Simulation summary

| crystal | space group | system | functional | remark | result |
|---|---|---|---|---|---|
| P42/nmc-phase ZrO$_{2}$ whose cation sites are 3.12% Ca and whose O sites are 1.56% vacant, the vacancies compensating the dopant | - | lattice-matched to the polar phase's (001) plane under -2% biaxial strain, own minimum-energy orientation, cation disorder from a single Zr$_{31}$CaO$_{63}$ SQS | DFT (r2SCAN) | not checked against measurements | shortest edge length of the pseudo-cubic unit cell 4.974 angstrom; intermediate pseudocubic lattice parameter 5.142 angstrom; pseudocubic long-axis length 5.182 angstrom |
| tetragonal (P42/nmc) Hf0.5Zr0.5O2 | - | clamped to the polar phase's (101) plane at +3% biaxial strain, in its own lowest orientation, one quasi-random Hf16Zr16O64 cell | DFT (LDA) | not checked against measurements; the tetragonal cell is distorted, and is tetragonal only on average | average high-frequency dielectric constant ε$_{∞}$ 5.30 |
| am-InGaZnO$_{4}$ | - | Ga atom (bonded to 4 O; 3.19 Å from the defect) at an O vacancy holding one H (charge -1; as H on metal; the missing O was bonded to 3 In and 1 Zn; nearest metals Zn at 1.6 Å, In at 1.9 Å, In at 2.4 Å, In at 2.4 Å and Ga at 3.5 Å) | DFT (r2SCAN) | not checked against measurements; a learned potential made the glass; metals trap two of the electrons, and in HSE06 such forms are almost never as stable as charge +1; without the cell's charged background, about 0.2 eV higher per unit of positive charge; with the core hole its sign may differ | Ga 1s binding energy shift in the initial-state approximation, relative to the Ga mean in the pristine film 0.00 eV; initial-state gallium 1s core-electron binding energy minus that of the same atom without the defect 0.06 eV |
| C substituting for Si at the coincidence interface of B20 CoSi(001) with Ti-terminated TiN(111) | - | one solute atom per 1.15 nm², matched at 6:15 surface cells, rotated by 0°, TiN strained by 1.5% and -2.4% | RPBE | not checked against measurements; an idealized interface, with no sites tried inside the TiN; the interface was relaxed in a higher electronic state | energy change on moving the solute from a substitutional site in bulk CoSi to the most stable segregation site -2.09 eV |
| atomic I adsorbed on Al-terminated θ-CuAl2(001) precovered with 13.7 O per nm² | - | 1.46 nm² cell | r2SCAN+rVV10//rev-vdW-DF2 | the same calculation in rev-vdW-DF2 missed its lab check on clean surfaces; the surface itself rearranges; the layer rearranges into a lower form than its reference; the layer has a lower arrangement that the search missed; may include a further rebuilding of the surface | binding energy to the surface (negative if bound) -3.35 eV; change in adsorption energy relative to the clean surface (positive = weaker binding) -0.37 eV |
| Si$_{0.5}$Ge$_{0.5}$(100)-(2×1):H (one H per dimer atom) | - | etch step (*Si)2SiF2 + HF(g) → (*Si)SiF3 + *SiH (HF breaking the Si-Si back bond; once the site has reacted with 1 HF), reacting Si initially bonded to two F (1.60, 1.61 Å) and two Si (2.34, 2.35 Å), breaking the 2.35 Å bond, cell area 1.22 nm² | HSE06-D3(BJ)//r2SCAN+rVV10 with a CCSD(T) cluster correction | not checked against measurements; one random arrangement of the alloy | pre-reaction adsorption energy (negative = favorable) -0.24 eV; ΔE (separated reactants → product) -1.27 eV |
| gas-phase electron-impact dissociative ionization ZrH$_{2}$Cl + e⁻ → Cl⁺ + ZrH$_{2}$ + 2e⁻ | - | - | CCSD(T)//ωB97X-D3(BJ) | not checked against measurements; a structure keeps a stray imaginary mode | 0 K thermochemical threshold energy 18.30 eV |
| bare (111) face of copper | - | reaction Hf(NMe2)4 → Hf(NMe2)3* + NMe2* (Hf(NMe2)4 = tetrakis(dimethylamido)hafnium) at a full inhibitor layer of hexanethiol (bound by HexSH → C6H13S* + ½ H2; 6.1 per nm²), 1.48 nm² periodic slab, gas held at 10 Pa | transition-state theory on r2SCAN+rVV10 | not checked against measurements; a surface atom is drawn up, over an unknown barrier; from a constrained structure, not a true saddle; its electronic state is in doubt; the final products' energy is unknown; with estimated vibrations | base-10 logarithm of the per-site net rate in s⁻¹ at 150 °C, assuming no competing reactions -49.2; base-10 logarithm of the per-site net rate in s⁻¹ at 250 °C, assuming no competing reactions -40.8; base-10 logarithm of the per-site net rate in s⁻¹ at 350 °C, assuming no competing reactions -35.1 |
| aqueous cleavage of the Si-N bond of SiH-NH at a corner of the cage Si4(NH)6, whose other corners bear H (a cluster model of silicon nitride) by water | - | associative mechanism, in pure water, 3 extra water molecules treated explicitly | ωB97M-V/SMD//B3LYP-D4 | this method missed its lab check; ωB97M-V's Si-N barriers are far below those from measured etch rates | Gibbs free energy of activation ΔG‡ at 25 °C for the greatest climb from the reactants or any previously reached minimum 79.4 kJ mol⁻¹; log10(k$_{Eyring}$/s⁻¹) per bond at 25 °C in pure water -1.1 |
| vacuum-separated HfO$_{2}$ (010) slab containing 4 cation planes and constructed from the nonpolar orthorhombic structure (space group Pbcn) | - | hkl relative to a 4.9 Å × 5.7 Å × 5.2 Å cell, unpassivated | HSE06 on r2SCAN+rVV10 geometries | this method missed its lab check; the k-mesh can miss a band edge | ionisation potential from the bulk valence band maximum averaged over the two faces 8.61 eV |
| rutile TiO2 with 2 Al for Ti and 1 O vacancy in 16 formula units | - | lowest arrangement found, (110) film at -1% biaxial strain, space group Fmm2, the ideal rutile cell's axes a ≤ b, single domain at 0 K and fixed strain | DFT (LDA) | the same calculation in r2SCAN+rVV10 missed its lab check; the rutile cell can't hold a distortion that may lower it; functionals disagree on how polar it is; for one orientation of the dopants; the cell is polar, so this may be a frozen ferroelectric's response; r2SCAN+rVV10 missed a lab check of how strain shifts anatase's soft mode; undoped rutile TiO2 comes out much too soft | change in out-of-plane polarization from 0 to 1 MV/cm, for the softer sign of the field 13.08 μC/cm2; energy-storage density W at 1 MV/cm normal to the film in the softer sense 5.82 J/cm³ |
| second transition state for Si–O bond cleavage in the SiO$_{2}$ cluster model Si(OSiH$_{3}$)$_{2}$(OCH$_{3}$)-OSiH$_{3}$ by HF and H$_{3}$O⁺ in aqueous solution | - | 3 further explicit waters, etchant at 1 mol/L, its parts already together, associative path; at this point: 2 H transfers | ωB97M-V/SMD//B3LYP-D4 | - | Si(central)–O(leaving) Wiberg index 0.44; net atomic charge of the silicon centre from intrinsic atomic orbitals 1.91 e; leaving-oxygen IAO charge -0.89 e |
| SiN/CoSi$_{2}$(111) (Si-terminated) | - | - | optB88-vdW//rev-vdW-DF2 | the same calculation in rev-vdW-DF2 missed its lab check | energy of formation from NH$_{3}$(g), SiH$_{4}$(g) and H$_{2}$(g) 0.13 eV |
| amorphous InZnO_x (In/Zn = 2/1) | - | In atom (bonded to 5 O; 3.85 Å from the defect) at interstitial H (charge -1; as a hydroxyl; nearest metals In at 2.5 Å, In at 2.8 Å, In at 2.8 Å, In at 3.1 Å and In at 3.4 Å) | DFT (r2SCAN) | not checked against measurements; a learned potential made the glass; metals trap two of the electrons, and in HSE06 such forms are almost never as stable as charge +1; includes a lasting rearrangement of the glass; without the cell's charged background, about 0.2 eV higher per unit of positive charge; with the core hole its sign may differ | In 1s binding energy shift in the initial-state approximation, relative to the In mean in the pristine film 0.26 eV; initial-state indium 1s core-electron binding energy minus that of the same atom without the defect -0.02 eV |
| 4H-SiC | P6$_{3}$mc | complex formed by a P atom occupying a Si lattice site and a C vacancy defect, charge-state-specific ground-state geometry | hybrid DFT (HSE06) | not checked against measurements | ΔE$_{form}$ at ε$_{vol}$ = -1.5% (hydrostatic), q = -1, E$_{F}$ at VBM -58 meV; ΔE$_{form}$ at ε$_{vol}$ = +1.5% (hydrostatic), q = -1, E$_{F}$ at VBM 46 meV; change in defect formation energy at -2% biaxial strain in the (001) plane for charge state -1, with the Fermi level at the VBM -420 meV; formation energy at -1% strain under [100] uniaxial stress relative to the unstrained crystal, charge state -1, energetically most favourable orientation, Fermi level at the valence band maximum -249 meV; formation energy at +1% strain under [100] uniaxial stress relative to the unstrained crystal, charge state -1, energetically most favourable orientation, Fermi level at the valence band maximum -130 meV |
| amorphous SiO$_{2}$ film surface with an areal OH density of 4.1/nm² | - | reaction [C2H3O2]* + Ru(acac)2(CO)2 → [C2H3O2]Ru(acac)2(CO)* + CO (Ru(acac)2(CO)2 = bis(acetylacetonato)dicarbonylruthenium) at a full inhibitor layer of acetic acid (bound by AcOH + OH* → C2H3O2* + H2O; 3.4 per nm²), less one molecule per cell,, supercell area of 1.45 nm² | HSE06-D3(BJ)//r2SCAN+rVV10 | not checked against measurements; an unconfirmed saddle; one patch of a glass that a learned potential made; the slab has a lower form | transition-state energy relative to the separated reactants 1.53 eV; reaction barrier from the adsorbed state 2.60 eV |
| bare, unpassivated (001) surface of the C54 polymorph of TiSi$_{2}$ | - | reacted F2 (split into 2 × F (on Ti)), adsorbate coverage of 0.64 per nm² | r2SCAN on r2SCAN+rVV10 geometries | the thin slab distorts; the surface is metastable, as it has a lower form; other products may be lower | work function after adsorption 4.32 eV |
| β-Si$_{3}$N$_{4}$(0001) slab terminated by 6.0 NH$_{2}$ and 6.0 NH per square nanometer of surface | - | N atom (in BClH2N; bonded to 2 H and B; donating an H bond to N) of the adsorbed product of the step N-BCl2* + NH3 → N-BCl(NH2)* + HCl (earlier: BCl3 binds at N-H and loses Cl as HCl), adsorbate coverage of 0.67 per nm² | HSE06 ΔSCF on r2SCAN+rVV10 geometries | not checked against measurements; the product may have lower forms | N 1s CLS relative to N coordinated to 3 H in an isolated NH$_{3}$ molecule -2.99 eV |
| single Sc atom on freestanding graphene with a four-atom vacancy (one C atom and its three neighbours missing) | - | - | r2SCAN+rVV10 | not checked against measurements; a trap on the path costs more to leave; leaving the opening costs more | through-sheet diffusion barrier from where the atom lands 0.10 eV |
| hydroxylated monoclinic ZrO2(-111), with 4.5 bridging OH per nm² | - | reaction C4H9S* + H2O → BuSH + OH* at a full inhibitor layer of butanethiol (bound by BuSH + OH* → C4H9S* + H2O; 3.0 per nm²), 1.33 nm² cell | r2SCAN+rVV10 | this method missed its lab check on layers' densities and losses | reaction barrier from the adsorbed state 0.58 eV; transition-state energy relative to the separated reactants -0.34 eV; reaction energy to the adsorbed products, relative to the separated reactants -0.50 eV; ΔE$_{rxn}$ (separated reactants → separated products) 0.52 eV; product desorption energy 1.02 eV |
| reaction Si(GeH$_{3}$)F$_{3}$⁺(g) → SiF$_{3}$(g) + GeH$_{3}$⁺(g) | - | - | ωB97M-V//ωB97X-D3(BJ) | not checked against measurements | energy change on dissociation at 0 K 0.89 eV |
| gas-phase ligand exchange between NbF$_{5}$ and SiH$_{2}$Cl$_{2}$ to form NbClF$_{4}$ and SiH$_{2}$ClF | - | - | ωB97M-V//ωB97X-D3(BJ) | - | Eckart tunneling coefficient of the highest-lying transition state at 100 °C 1; Eckart tunneling coefficient of the highest-lying transition state at 200 °C 1; Eckart tunneling coefficient of the highest-lying transition state at 300 °C 1; Eckart tunneling coefficient of the highest-lying transition state at 400 °C 1 |
| wurtzite AlN with Mg on 16.7% of the cation sites and Sn on 16.7% of the cation sites | - | stress-free, one quasi-random Al32Mg8Sn8N48 cell, single domain | hybrid DFT (HSE06) | not checked against measurements | 33 component of the piezoelectric stress tensor e 1.53 C/m2; 31 component of the piezoelectric stress tensor e -0.63 C/m2; 15 component of the piezoelectric stress tensor e -0.37 C/m2; e31,f piezoelectric coefficient of a substrate-clamped film -1.12 C/m2 |
| CCHCHCCHCC* dissociation into CHCHC* and CCHCC* on Ru(10$\bar{1}$5) | - | - | rev-vdW-DF2 | - | C–C separation in the transition state of the bond undergoing scission 2.02 angstrom; transition-state imaginary-mode wavenumber with immobile slab atoms, sign dropped 480 1/cm; q$_{ads}$(TS), net Bader charge -1.71 e; ZPE(TS) − ZPE(reactant state) -0.08 eV |